First-principles data

* further Cl atom added to Mo(110) with an existing Cl coverage of 5.3 atoms nm⁻², 1.12 nm² cell: optB88-vdW//rev-vdW-DF2 (remark: the same calculation in rev-vdW-DF2 missed its lab check on clean surfaces; the layer rearranges into a higher form than its reference, and a lower one may exist) binding energy to the surface (negative if bound) -3.84 eV, change in adsorption energy relative to the clean surface (positive = weaker binding) 0.53 eV
* adsorbed NH2 on amorphous InGaZnO4 at an OH coverage of 6.9 groups per nm², coverage 0.86 per nm², intact: HSE06-D3//r2SCAN+rVV10 (remark: not checked against measurements; one small patch, and a learned potential made the glass; the surface is metastable, as it has a lower form; a bond of the surface opens) ΔE_ads (negative means binding) -0.89 eV
* H2O/hydroxylated α-Al2O3(0001), bridging OH density 15.3 nm⁻², coverage 0.73 per nm², intact: RPA+rSE@PBEsol//r2SCAN+rVV10 (remark: not checked against measurements) ΔE_ads (negative means binding) -0.64 eV
* aniline adsorbed on α-cristobalite SiO2(101) with 4.9 F per nm², coverage 0.61 per nm², intact: HSE06-D3//r2SCAN+rVV10 (remark: not checked against measurements) ΔE_ads (negative means binding) -0.51 eV
* GeH4 on the 2×1 reconstructed Si(100) surface terminated by one H per dimer atom, coverage 0.85 per nm², intact: rev-vdW-DF2//r2SCAN+rVV10 (remark: not checked against measurements) ΔE_ads (negative means binding) -0.19 eV
* cyclo[C(CHCH2)CHCHCHCHCH] surface species on ruthenium (0001): RPBE//rev-vdW-DF2 (remark: the same calculation in rev-vdW-DF2 missed its lab check) binding energy to the surface (negative if bound) -1.31 eV, formation energy relative to CH4(g) and H2(g) 8.51 eV
* Si2Cl6 on Cl-terminated Si0.5Ge0.5(100)-(2×1), with one Cl per dimer atom, coverage 0.82 per nm², intact: RPBE-D3//r2SCAN+rVV10 (remark: not checked against measurements; one random arrangement of the alloy) ΔE_ads (negative means binding) -0.34 eV
* Rh(acac)(cod) adsorbed on Rh(111) precovered with 3.8 NH per nm², 1.57 nm² cell, acac: acetylacetonate, cod: 1,5-cyclooctadiene: RPBE//rev-vdW-DF2 (remark: the same calculation in rev-vdW-DF2 missed its lab check on clean surfaces) binding energy to the surface (negative if bound) 1.40 eV, change in adsorption energy relative to the clean surface (positive = weaker binding) 0.89 eV
* RuCp2 adsorbed on diamond(100)-(2×1), with one H on each dimer atom, coverage 0.99 per nm², intact: rev-vdW-DF2//r2SCAN+rVV10 (remark: not checked against measurements) ΔE_ads (negative means binding) -0.39 eV
* N2 adsorbed on C49 TiSi2(021) with Si termination (a < c < b setting): optB88-vdW//rev-vdW-DF2 (remark: the same calculation in rev-vdW-DF2 missed its lab check) binding energy to the surface (negative if bound) -0.33 eV, formation energy relative to NH3(g) and H2(g) 1.21 eV
* N2H4 on a β-Si3N4(0001) substrate with NH2 and NH areal densities of 6.0 and 6.0 nm⁻², respectively, coverage 0.67 per nm², intact: RPBE-D3//r2SCAN+rVV10 (remark: not checked against measurements) ΔE_ads (negative means binding) -0.42 eV
* TiCp(OMe)3 adsorbed on bare Cu(111), coverage 1.14 per nm², intact: r2SCAN+rVV10 (remark: this method missed its lab check) ΔE_ads (negative means binding) -1.27 eV
* surface-bound TiF3 on aluminum-terminated Al3Ti(110): optB88-vdW//rev-vdW-DF2 (remark: the same calculation in rev-vdW-DF2 missed its lab check) binding energy to the surface (negative if bound) -2.55 eV, formation energy E_f with respect to solid titanium and gaseous HF and H2 -6.01 eV
* Sn(NMe2)4 adsorbed on hydroxylated hexagonal La2O3(0001), with 10.0 OH per nm², coverage 0.83 per nm², intact: r2SCAN+rVV10 (remark: not checked against measurements; one of several forms of this termination; the surface is metastable, as it has a lower form; a bond of the surface opens) ΔE_ads (negative means binding) -1.69 eV
* OH adsorbed on 4H-SiC(0001), with one H on each top Si atom, coverage 1.02 per nm², intact: rev-vdW-DF2//r2SCAN+rVV10 (remark: not checked against measurements; a self-trapped state could be lower; the gap nearly closes, so it's sensitive to the cell and method; at best metastable, as a reacted form is lower in r2SCAN+rVV10) ΔE_ads (negative means binding) -0.66 eV
* Cl2 adsorbed on TiN(111) with O occupying all sites of the next N layer, coverage 1.08 per nm², intact: vdW-DF2 (remark: not checked against measurements; an idealized termination; at best metastable, as a reacted form is lower in r2SCAN+rVV10) ΔE_ads (negative means binding) -0.23 eV
* MoCl3 adsorbed on Si-terminated hexagonal MoSi2(10-11): r2SCAN+rVV10//rev-vdW-DF2 (remark: the same calculation in rev-vdW-DF2 missed its lab check; the surface itself rearranges; some starts fell apart, so it may be short-lived) binding energy to the surface (negative if bound) -3.58 eV, formation energy E_f with respect to solid molybdenum and gaseous HCl and H2 -2.89 eV
* surface-bound PtCl2(CO)2 on PtSi (011) in the b < a < c axis setting, Si-terminated: rev-vdW-DF2 (remark: this method missed its lab check; a pose with a barely broken bond is lower; some starts fell apart, so it may be short-lived) binding energy to the surface (negative if bound) -1.77 eV, formation energy with Pt(s), CH4(g), H2O(g), HCl(g) and H2(g) as reference species 2.60 eV
* Mo(NtBu)2(NMe2)2 adsorbed on hydroxylated monoclinic HfO2(-111), with 2.3 terminal OH and 2.3 bridging OH per nm², coverage 0.57 per nm², intact: r2SCAN+rVV10 (remark: not checked against measurements) ΔE_ads (negative means binding) -2.11 eV
* Cl* on clean RuAl(110), coverage 1.00 per nm²: r2SCAN+rVV10 (remark: this method missed its lab check) ΔE_ads (negative means binding) -3.80 eV, ΔE_ads relative to ½ Cl2(g) -2.49 eV
* atomic Cl adsorbed on fluorinated bixbyite Y2O3(111), with 9.3 F per nm², coverage 0.52 per nm²: rev-vdW-DF2//r2SCAN+rVV10 (remark: not checked against measurements; a self-trapped state could be lower; the gap nearly closes, so it's sensitive to the cell and method; one of several forms of this termination) ΔE_ads (negative means binding) -1.41 eV, ΔE_ads relative to ½ Cl2(g) 0.00 eV
* AlMe3 adsorbed on GaN(0001), with H on three in four of the top Ga atoms, coverage 0.95 per nm², intact: r2SCAN+rVV10 (remark: not checked against measurements; the slab has an unscreened polarization field; counts from the monomer, though the vapour can be largely dimers; a bond of the surface opens) ΔE_ads (negative means binding) -1.73 eV
* O2 adsorbed on Al/Co-terminated CoAl(110): rev-vdW-DF2 (remark: this method missed its lab check; some starts fell apart, so it may be short-lived) binding energy to the surface (negative if bound) -2.24 eV, formation energy relative to H2O(g) and H2(g) 2.62 eV
* CH2NH(ads) on HfSi(210) (Si-term., b < c < a): r2SCAN+rVV10//rev-vdW-DF2 (remark: the same calculation in rev-vdW-DF2 missed its lab check) binding energy to the surface (negative if bound) -2.02 eV, formation energy referenced to gas-phase CH4, NH3 and H2 0.67 eV
* H2O adsorbed on Si-terminated CoSi2(111) precovered with 16.1 Si per nm², 1.12 nm² cell: RPBE//rev-vdW-DF2 (remark: the same calculation in rev-vdW-DF2 missed its lab check on clean surfaces) binding energy to the surface (negative if bound) 0.04 eV
* SiCl4 on the wurtzite ZnO(10-10) facet, hydroxylated with 3.0 terminal and 3.0 bridging OH per nm² and carrying 3.0 H2O per nm², coverage 0.75 per nm², intact: ωB97M-V//r2SCAN+rVV10 (remark: not checked against measurements; partly dissociated, with a bond stretched by over 18%; at best metastable, as a reacted form is lower in r2SCAN+rVV10; a bond of the surface opens) ΔE_ads (negative means binding) -0.94 eV
* Ta(NMe2)5 adsorbed on Ir(111), with a quarter layer of O in fcc hollows (2×2), coverage 0.98 per nm², intact: rev-vdW-DF2 (remark: not checked against measurements; at best metastable, as a reacted form is lower in r2SCAN+rVV10) ΔE_ads (negative means binding) -1.77 eV
* Al(CH3)Cl2 on Al/Rh-terminated RhAl(110): rev-vdW-DF2 (remark: this method missed its lab check; some starts fell apart, so it may be short-lived) binding energy to the surface (negative if bound) -1.82 eV, E_f (vs. Al(s), CH4(g), HCl(g), H2(g)) -3.36 eV
* dicobalt hexacarbonyl tert-butylacetylene adsorbed on bare AlN(10-10), coverage 0.59 per nm², intact: ωB97M-V//r2SCAN+rVV10 (remark: not checked against measurements; at best metastable, as a reacted form is lower in r2SCAN+rVV10) ΔE_ads (negative means binding) -5.16 eV
* tmeda adsorbed on Si-terminated NiSi2(111), tmeda: tetramethylethylenediamine: r2SCAN+rVV10//rev-vdW-DF2 (remark: the same calculation in rev-vdW-DF2 missed its lab check) binding energy to the surface (negative if bound) -1.73 eV, formation energy referenced to gas-phase CH4, NH3 and H2 4.75 eV
* PH3 on Co/Si-terminated CoSi(100): RPBE//rev-vdW-DF2 (remark: the same calculation in rev-vdW-DF2 missed its lab check) binding energy to the surface (negative if bound) -1.15 eV
* HfCl4* on rutile SnO2(110) fluorinated with 4.7 on-top and 4.7 bridging F per nm², coverage 0.78 per nm², intact: HSE06-D3//r2SCAN+rVV10 (remark: not checked against measurements; partly dissociated, with a bond stretched by over 18%; depends on the slab's thickness; a bond of the surface opens) ΔE_ads (negative means binding) -1.44 eV